isolated neutral Mo–Hf atom pair, unrestricted formalism, lowest electronic state obtained | scalar-relativistic PBE0 (remark: unlike r2SCAN's) | net number of unpaired spins (1.6 Å apart): 0.00